{"formula": "orthorhombic Al2Te3", "sg": "Pmmn", "xc": "optB86b-vdW", "theoretical direct band gap [eV]": 0.73, "expt.": "Al2Te3 (wurtzite, P63mc): optical gap = 2.2 eV (300 K)"}
{"formula": "orthorhombic ZnAlAsS", "sg": "Pmn21", "xc": "HSE06", "theoretical direct band gap [eV]": 2.59, "theoretical band-gap energy (incl. SOC) [eV]": 2.54}